DFT results

[r2SCAN-L] HfSbSe4 (C2/m): density of states within about 0.2 eV of the Fermi energy = 0.335 states/eV per atom
[r2SCAN+D3(BJ)-ATM] AgSnBi(110) surface (I4mm), 11.9 Å film: work function = 4.12 eV
[SevenNet-0 (machine-learned potential)] Ti3TaC (C2/m), N-on-C substitution, 1 in 6: ΔE_sub = -2.07 eV
[HSE06] NbSe4 (P4/mcc): density of states within about 0.2 eV of the Fermi energy = 0.209 states/eV per atom
[HSE06] Sc3Ni8In (R3m): density of states within about 0.4 eV of the Fermi energy = 0.541 states/eV per atom
[PBEsol] In8Sn(110) surface (I4/mmm), 6.8 Å film (remark: doubtful): density of states within about 0.2 eV of the Fermi energy = 0.396 states/eV per atom
[r2SCAN] Cr2GaC MAX phase (P63/mmc), Re substituting for Ga, 1 in 8 (remark: doubtful): lattice parameter along the a axis = 2.910 Å, length of lattice vector c = 12.69 Å, ΔV/V (per-atom volumes) = 6.880 %
[AK13] trirutile zinc tantalate, Hf-on-Ta substitution, 1 in 8: theoretical largest E_g near the Fermi energy = 3.703 eV, theoretical gap between the highest occupied and lowest unoccupied levels = 0.000 eV; vs measured: undoped ZnTa2O6 (Pbcn): band gap 4.36 eV
[r2SCAN+D3(BJ)-ATM] RhCu2Zn5 (C2/m), neutral Rh-on-Zn antisite (next to 4 Cu, 2 Rh and 6 Zn), 32-atom cell: density of states within about 0.4 eV of the Fermi energy = 0.294 states/eV per atom
[r2SCAN+SOC] Zr6PdSe2 (P-62m), (10-10) surface, 12.9 Å film (remark: doubtful: it includes the strain energy of another functional's geometry): surface energy per unit area = 1.27 J/m²
[PBEsol] Cd2SSe(110) surface (I-42d), 6.3 Å film: ionisation energy = 5.74 eV
[TASK] MnReIr8 (P4/m): density of states within about 0.4 eV of the Fermi energy = 0.741 states/eV per atom, spin polarisation in the vicinity of the Fermi level = 1.37 %, highest spin moment of any atom = 3.945 μB
[r2SCAN] PdTl2Cl6 (Fm-3m): average volume per atom = 26.1 Å³ per atom
[PBEsol] magnesium orthosilicate (Cmc2_1), Se-on-Mg substitution (6-fold site), 1 in 20: ΔE_sub = 7.72 eV
[r2SCAN] Ti3MoNi2 (P4/mmm), (110) surface, 8.7 Å film: density of states within about 0.2 eV of the Fermi energy = 1.147 states/eV per atom
[PBEsol+DMFT] PdFeOTe(100) surface (P4/nmm), 5.8 Å film: largest long-lived d-shell local moment in the paramagnetic state = 3.462 μB, maximum equal-time d-shell moment = 3.546 μB
[LDA] Mg2Pd2In3 (C2/m) (remark: doubtful: it includes the strain energy of another functional's geometry): formation energy = -0.46 eV per atom
[HSE06] Ta2W2C3Si(010) surface (C2/m), 4.6 Å film: theoretical E_gap = 0.00 eV
[EAM (force field)] Ti3WNi2 (P4/mmm) (remark: doubtful: it relaxed to a cell whose proportions differ from the given one's by over 8%): stiffness matrix element C44 = 94.39 GPa, VRH Poisson's ratio = 0.326, polycrystalline longitudinal sound velocity = 5.305 km/s, transverse wave speed c_T in a polycrystalline solid = 2.695 km/s, θ_D from elastic constants = 363.6 K
[HSE06] SrPd2P4(100) surface (I4/mmm), 10.3 Å film (remark: doubtful: it includes the strain energy of another functional's geometry): surface energy per unit area = 0.50 J/m²
[OFR2] Sc2Ni6Ge (C2/m) (remark: doubtful: it includes the strain energy of another functional's geometry): formation energy = -0.46 eV per atom
[MACE-MPA-0 (machine-learned potential)] Pb4SnTe5(110) surface (I4/mmm), 9.6 Å film: surface energy per unit area = 0.19 J/m²
[HSE06] SrCaPt2Al6 (Amm2): formation energy = -0.74 eV per atom
[HSE06] barium zincate(010) surface (Pna2_1), 11.0 Å film: theoretical E_gap = 3.44 eV